[DFT (r2SCAN)] LiSbO3 (Pnna, No. 52), (011) facet, on: anion: adsorption energy of H on an anion = -0.76 eV
[hybrid DFT (HSE06)] AcSeF (P4/nmm, No. 129): computed band gap = 2.47 eV